Calculated properties

At the HSE03 level, kieserite-type MgH2SeO5 (space group C2/c, monoclinic) shows a computed band gap Eg of 5.42 eV.